Computed values

crystal & symmetry & case & theory & remark & result \\
\hline
NiSnTeO6 & #163 & - & DFT-HSE06 & - & theoretical least direct gap 2.31 eV; density 6.76 g/cm³; energy above competing phases 43 meV/atom \\
ordered BeTe0.25Se0.75 & #160 & - & r²SCAN+rVV10 & - & shear modulus 52 GPa; Young's modulus 127 GPa \\
Ra2P2S6 & #157 & - & r²SCAN+rVV10 & - & energy of formation -1.35 eV/atom \\
Lu2Zn4HfO4S5 & #119 & - & DFT-r2SCAN & - & net moment 0.00 μB/atom \\
ZrBi3 & P21/m & scheme: MBD-FI, parts: layers & HSE06+TS (on r²SCAN+D4's structures, with its gain from restacking) & - & exfoliation energy in HSE06+TS 36.8 meV/Å² \\
TlCrO4Cl & P4/n & (001) surface, on: cation & r²SCAN+U & - & adsorption energy of H2O on a metal or metalloid ion -0.81 eV; adsorption energy of NH3 on a metal or metalloid ion -1.20 eV; adsorption energy of H2O on a metal or metalloid ion less that of NH3 0.39 eV \\
ZnPdF6 & #148 & - & r²SCAN0 & - & energy of formation -1.96 eV/atom \\
ScPtGe & #62 & (101) facet, slab: large & DFT-r2SCAN & - & adsorption energy of O by r2SCAN -1.33 eV \\
W18CS35 & #156 & (10-12) facet & r²SCAN+rVV10 & - & surface energy 1.08 J/m2 \\
orthorhombic Sr2Ge & #62 & (111) facet & DFT-r2SCAN & on (111), C next to Sr, H to Ge and Sr & barrier to splitting gaseous CH4 in r2SCAN 0.80 eV; barrier to splitting adsorbed CH4 in r2SCAN 0.97 eV; transition-state energy for splitting CH4 in r2SCAN 0.80 eV; energy of CH4's fragments side by side in r2SCAN -0.56 eV \\
Ir2CuGe & #225 & - & DFT-PBEsol & - & bulk modulus 266 GPa \\
Bi2TeS2 & #166 & - & DFT-HSE06 & - & theoretical band gap 1.13 eV \\